[PBEsol] ZrIrSb [F-43m]: me* = 0.40 m₀